Calculated properties

At the vdW-DF-cx level, 1T-tantalum(IV) sulfide shows an electronic density of states near the Fermi level (within about 0.4 eV) of 0.471 states/eV per atom.
According to PBEsol, Sr₈Mg₄In₁₂Al₁₅Cd (I4̄m2) has an electronic density of states near the Fermi level (within about 0.4 eV) of 0.289 states/eV per atom.
At the r²SCAN level, a neutral O vacancy (site 1 of 2) in PtNi2Ag3O6 (C2/m) (36-atom cell) shows an electronic density of states near the Fermi level (within about 0.4 eV) of 0.270 states/eV per atom, a spin polarization near EF of 77.10 %, a total magnetization of the cell of 9 Bohr magnetons and a maximum atom-resolved spin moment of 1.530 Bohr magnetons.
At the BEEF-vdW level, a neutral vacant indium site (site 4 of 6) in In₆AlP₃As₄ (Cm) (42 atoms/cell) (remark: doubtful: the cells may differ in a second way, such as a distortion that only some of them made, so their differences needn't come from the stated change) shows an electronic density of states near the Fermi level (within about 0.4 eV) of 0.448 states/eV per atom.
According to r²SCAN+rVV10, an aluminum atom occupying a tin lattice site in Ag₂InSnTe₄ (I4̄2m) (1 in every 4 substituted) has an electronic density of states near the Fermi level (within about 0.4 eV) of 0.204 states/eV per atom.
According to r²SCAN, neutral gallium on the rhodium site in Ir₂RhGa₄ (I4/mmm) (28 atoms/cell) has an electronic density of states near the Fermi level (within about 0.4 eV) of 0.390 states/eV per atom.
At the PBEsol level, Cu₂Ni₄Pd (Cm) (remark: doubtful: two programs disagree under PBEsol) shows an electronic density of states near the Fermi level (within about 0.4 eV) of 1.374 states/eV per atom.
At the PBEsol level, a neutral vacant lanthanum site (site 3 of 5) in La₁₂Y₃Sc (P4/mmm) (32 atoms/cell) shows an electronic density of states near the Fermi level (within about 0.4 eV) of 1.490 states/eV per atom.
According to v2-sregTM, Ta₂Pt₉Al (P4/mmm) has an electronic density of states near the Fermi level (within about 0.4 eV) of 0.644 states/eV per atom.
At the GAM level, Sr2ScZrO6 (P21/c) shows an electronic density of states near the Fermi level (within about 0.4 eV) of 0.912 states/eV per atom.
At the r²SCAN+SOC level, Pb substituting for Al in La6Al2NO (Fm-3m) (1 in 8) shows an electronic density of states near the Fermi level (within about 0.4 eV) of 0.524 states/eV per atom.
According to optPBE-vdW, a neutral vacant zirconium site (site 1 of 3) in Zr₅Ge₃ (Fmmm) (32 atoms/cell) has an electronic density of states near the Fermi level (within about 0.4 eV) of 0.887 states/eV per atom.
At the PBEsol level, a carbon atom occupying a nitrogen lattice site in Ti₄ZnInN₂ (P6̄m2) (1 in every 8 substituted) shows an electronic density of states near the Fermi level (within about 0.4 eV) of 0.468 states/eV per atom.
According to r²SCAN, a neutral vacant tin site in Ag₂CoSn₃Se₈ (R3̄m) (28 atoms/cell) has an electronic density of states near the Fermi level (within about 0.4 eV) of 0.381 states/eV per atom, a spin polarization near EF of -14.20 %, a total magnetization of the cell of 1.659 Bohr magnetons and a maximum atom-resolved spin moment of 0.152 Bohr magnetons.
According to SOGGA, a germanium atom occupying a silicon lattice site in La₅Si₂Sb (Fmmm) (1 in every 8 substituted) has an electronic density of states near the Fermi level (within about 0.4 eV) of 1.173 states/eV per atom.
According to r²SCAN+rVV10, LaPd₄Zn₈ (C2/m) has an electronic density of states near the Fermi level (within about 0.4 eV) of 0.439 states/eV per atom.